Calculated properties

Q: What does LAK give for LiAuO2 (C2/c)?
A: The electron effective mass is 0.96 m_e.

Q: What does GGA-PBEsol give for Al2Si2O7 (Fd-3m) (P = 6 GPa)?
A: The volume is 8 Å³/atom.

Q: What does r²SCAN give for YPt2InSb (P4/nmm)?
A: The volume is 22 Å³/atom.

Task: estimate the GGA-PBEsol result for Mg14SnSb (Amm2) (-2.4% biaxial strain parallel to (001)).
Answer: density of states within about 0.4 eV of the Fermi level 0.435 states/eV per atom and mean in-plane stress, positive in tension -2.243 GPa

Q: What does PET-OMat-S (machine-learned potential) give for Co3TeO6 (R3) (remark: not the ground state)?
A: The elastic constant C44 is 47.25 GPa.

Task: estimate the GGA-PBE result for GaP.
Answer: calculated band gap 1.7 eV
In the lab, GaP (F-43m) shows a band gap of 2.24 eV (300 K).

Task: estimate the GGA-PBEsol result for PbCdS2O6 (Pm) (-0.75% biaxial strain parallel to (001)).
Answer: lattice constant a 4.330 Å, lattice constant b 5.197 Å, lattice constant c 6.241 Å, density 5.973 g/cm³, mean distance to the nearest neighbour 1.733 Å and shortest distance from O to its first shell of neighbours 1.535 Å

Task: estimate the SevenNet-l3i5 (machine-learned potential) result for W3CoGe2Si6 (C2/m).
Answer: volume 14 Å³/atom

Q: What does DFT-LDA give for TiSi (Cmmm)?
A: The lowest optical phonon at the zone centre (negative if imaginary) is 147.1 cm⁻¹.

Task: estimate the WC result for Sr2TiNbO6 (P4/mmm) (-3% biaxial strain parallel to (001)).
Answer: density of states within about 0.2 eV of the Fermi level 0.197 states/eV per atom

Q: What does GGA-PBEsol give for body-centered cubic Ni?
A: The magnetic moment is 0.5 μB/atom.
In experiments on Ni (bcc, Im-3m), the saturation moment per atom is 0.52 μB (film under 3.5 nm thick on GaAs(001)).

Q: What does r²SCAN give for ZrTa7C8 (P2/m) (P = 2.5 GPa)?
A: The volume is 11 Å³/atom.

Q: What does DFT-LDA give for Ga4PAsSb2 (Ama2)?
A: The formation energy is -0.2 eV/atom.

Task: estimate the GGA-PBE result for Ba2SnTiO6 (Pmm2) (at the lattice parameters of Pb2SnTiO6).
Answer: calculated band gap 1.9 eV

Q: What does HSE06@PBE give for GaAlBN3 (P3m1)?
A: The calculated smallest direct gap is 4.520 eV.

Q: What does r²SCAN+D3(BJ) give for PHF2 (P212121) (+2% biaxial strain parallel to (001))?
A: The energy relative to the unstrained cell is -0.145 meV/atom and the mean in-plane stress, positive in tension is 0.567 GPa.

Task: estimate the GGA-PBE result for TiAgGe (I4/mmm).
Answer: density of states within about 0.2 eV of the Fermi level 0.386 states/eV per atom

Task: estimate the r²SCAN result for Pb4FeRuTa2O12 (I4/mmm).
Answer: volume 13 Å³/atom

Task: estimate the PBE+D3(BJ) result for Be2Ge (Fm-3m) (+0.75% biaxial strain in the (110) plane).
Answer: calculated band gap 0.0 eV

Q: What does PET-OMat-S (machine-learned potential) give for Fe2Pt3Ni3 (Pmm2)?
A: The shear modulus (Hill average) is 85.12 GPa, the Young's modulus (Hill average) is 213.4 GPa, the Poisson's ratio (Hill average) is 0.254, the longitudinal speed of sound in a polycrystal is 4.317 km/s, the transverse speed of sound in a polycrystal is 2.481 km/s and the elastic Debye temperature is 347.9 K.

Task: estimate the GGA-PBEsol result for CrPdOSe (Pm) (uniaxial [100] strain of +3%, laterally clamped).
Answer: density of states within about 0.4 eV of the Fermi level 0.601 states/eV per atom and largest spin moment on one atom 2.714 μB

Q: What does PBE0 give for TiHfO4 (Cmmm)?
A: The calculated band gap is 4.4 eV.
Experiment gives TiHfO4 (orthorhombic, Pbcn) an optical gap of 3.42 eV (film, annealed, indirect allowed transition, XPS Hf:Ti 0.38:0.62, optical absorption).

Q: What does vdW-DF-cx give for NiPS3 (C2/m)?
A: The magnetic moment is 0.0 μB/atom.

Q: What does PET-MAD-S 1.6 (machine-learned potential) give for Ga3NO3 (P63/m)?
A: The volume is 13 Å³/atom.